Calculated properties

1. 2H-AlP, (0001)-plane biaxial strain: -1.5%: PBEsol (remark: without LO-TO splitting) highest optical phonon frequency at Γ 446 cm^-1
2. Al2Ga2S5Se [C2]: PET-OMat-S+D3(BJ) (machine-learned potential) (remark: without LO-TO splitting) highest optical phonon frequency at Γ 400 cm^-1
3. C10H8N2S [P-1], at 4.5 GPa: r2SCAN+D3(BJ) (remark: without LO-TO splitting) highest optical phonon frequency at Γ 3277 cm^-1
4. ordered Mg0.25Zn0.75O [Pm], uniaxially strained by +0.75% along [001]: PBEsol (remark: without LO-TO splitting) highest optical phonon frequency at Γ 543 cm^-1
5. Mo5V3 [Cmmm]: MACE-MPA-0 (machine-learned potential) (remark: without LO-TO splitting) highest optical phonon frequency at Γ 276 cm^-1
6. Mn4Se3S [P-43m]: PBEsol (remark: not the ground state; without LO-TO splitting) highest optical phonon frequency at Γ 283 cm^-1
7. kotulskite (PdTe): r2SCAN (remark: without LO-TO splitting) highest optical phonon frequency at Γ 166 cm^-1
8. Al4As3Ga2N3 [P3m1]: PET-OMat-S (machine-learned potential) (remark: without LO-TO splitting) highest optical phonon frequency at Γ 681 cm^-1